Ta3MoSi2 (Fmm2) was studied in HSE06, where its cell volume per atom equals 16 Å³ per atom.

Ba2C3 (Pnnm) was studied in MACE-MPA-0+D3(BJ) (machine-learned potential) (remark: doubtful: it relaxed to a cell whose proportions differ from the given one's by over 8%), where its cell volume per atom equals 23 Å³ per atom.

Within PBEsol+SOC, PtNi3O6 (R3) ((0001) biaxial strain, ε = +3%) is found to have a calculated Eg^dir of 0.373 eV.

ordered HfTa0.5Nb0.5C2 (Cmmm) was studied in HSE06, where its calculated band-gap energy equals 0.0 eV.

ZrMoZn6 (P4/mmm) was studied in MACE-MPA-0 (machine-learned potential) (remark: without LO-TO splitting), where its highest optical phonon frequency at Γ equals 195 cm^-1.

Within MACE-MPA-0 (machine-learned potential), Ta2NbWMo2 (Cmmm) (remark: without LO-TO splitting) is found to have a highest optical phonon frequency at Γ of 223 cm^-1.

Within HSEsol, TiTaWRh (F-43m) is found to have an avg. Fermi velocity vF of 3.524 10⁵ m/s.

ZrHf2Ru (P4mm) (lattice fixed to that of ZrTa2Ru) was studied in PBEsol, where its ρph(300 K) in the ab plane equals 23.69 μΩ cm, its ρc (phonon-limited, 300 K) equals 37.92 μΩ cm, its λe-ph equals 0.759 and its electron mean free path (EMFP) at room temperature equals 3.123 nm.

YSi2 (P6/mmm) was studied in MS2, where its average DOS within approximately ±0.2 eV of the Fermi level equals 0.578 states/eV per atom and its avg. Fermi velocity vF equals 7.074 10⁵ m/s.

ordered In0.5Ga0.5As0.5P0.5 (I212121) was studied in PBEsol, where its cell volume per atom equals 24 Å³ per atom.

SrB2O4 (Cccm) was studied in PBEsol, where its heat of formation equals -2.7 eV atom⁻¹.

Au4Al3 (I4/mmm) (+3.6% shear strain between [110] and [001]) was studied in r2SCAN (remark: without LO-TO splitting), where its highest optical phonon frequency at Γ equals 349 cm^-1.

CdSn4S5 (I4) was studied in optB88-vdW (remark: doubtful: it includes the strain energy of another functional's geometry), where its heat of formation equals -0.6 eV atom⁻¹.

Within PBEsol, Ca2YS3 (P-3m1) is found to have a heat of formation of -2.2 eV atom⁻¹.

Within r2SCAN, Al2RuCu (Fm-3m) (lattice fixed to that of Ti2RuCu) is found to have a mean NN distance of 2.652 Å and a mean bond length between the Al site and its 8 nearest neighbours of 2.652 Å.

Within HSE06+BSE, Ca3MoO6 (R3) is found to have a binding energy of the lowest zero-momentum exciton of 1.677 eV and an energy of the first bright exciton of 3.125 eV.